DFT results

compound, symmetry, case, method, remark, result
IrSi, #62, iridium-on-silicon-site plus silicon monovacancy pair, DFT-PBEsol, "not checked against measurements; the perfect crystal would probably distort at 0 K; the crystal distorts easily, so it may depend on the cell; may not be converged with the cell's size", "pairing energy (Si vacancy and Ir on Si's site, energy released on pairing) 0.56 eV"
isolated system of two neutral arsenic atoms, -, "ΔE = E_pair − ΣE_atom, lowest electronic state identified", scalar-relativistic MP2, not checked against measurements, interaction energy ΔE_int at 0.7 Å 555.3 eV; interaction energy ΔE_int at 0.8 Å 313.9 eV; interaction energy ΔE_int at 0.9 Å 186.3 eV; interaction energy ΔE_int at 1 Å 115.1 eV; interaction energy ΔE_int at 1.1 Å 72.66 eV; interaction energy ΔE_int at 1.2 Å 45.83 eV